Calculated properties

formula  functional  total magnetic moment per atom [μB/atom]
B1 yttrium monotelluride  GGA-PBEsol  0.00